DFT results

An In atom (bonded to 5 O; 3.88 Å from the defect) at an O vacancy holding one H (charge +1; as H on metal; the missing O was bonded to 3 Ga and 1 Zn; nearest metals Ga at 2.1 Å, Zn at 2.2 Å, Ga at 2.4 Å, Ga at 2.5 Å and Ga at 3.1 Å) in low-density amorphous InGaZnO4 (5.53 g/cm³) was studied in DFT-r2SCAN (remark: not checked against measurements; a learned potential made the glass; the structure isn't a minimum in HSE06; without the cell's charged background, about 0.2 eV higher per unit of positive charge; with the core hole its sign may differ), where its initial-state In 1s binding-energy shift (relative to its element's mean in the defect-free film) equals -0.10 eV and its initial-state In 1s binding-energy shift (relative to the same atom without the defect) equals 0.29 eV.